First-principles data

- (111)-oriented cubic ordered Mg0.75Cd0.25 surface (space group Pm-3m), film thickness 12.5 Å: DFT-LDA work function 4.0 eV
- Pb4SnSeTeS3 (space group Imm2): PET-MAD-S 1.6 (machine-learned potential) energy of formation -0.6 eV/atom
- (11-20)-oriented 4H-ZnS surface, film thickness 7.6 Å: PET-MAD-S 1.6+D3(BJ) (machine-learned potential) surface energy 0.7 J/m2
- triclinic Zn2Cd4Te5S (space group P1): DFT (PBEsol) mean electron mass 0.07 m_e